Calculated properties

Crystal & Symmetry & Theory & Result \\
\hline
Y-Zr-Rh compound Y2ZrRh2 & Immm, no. 71 & DFT-r2SCAN & principal component of the electric field gradient at the yttrium site 3.23 ×10²¹ V/m²; ηQ(Y) 0.15; principal component of the electric field gradient at the zirconium site 9.35 ×10²¹ V/m²; ηQ(Zr) 0.91; magnitude of the Zr quadrupole coupling constant 39.8 MHz; highest-frequency Zr NQR line 10.7 MHz \\
calcium palladium gallium germanide (CaPdGaGe2) & I4mm, no. 107 & DFT-r2SCAN & principal component of the electric field gradient at the calcium site 1.02 ×10²¹ V/m²; ηQ(Ca) 0.00; magnitude of the Ca quadrupole coupling constant 1.00 MHz; highest-frequency Ca NQR line 0.215 MHz; principal component of the electric field gradient at the palladium site -1.72 ×10²¹ V/m²; ηQ(Pd) 0.00 \\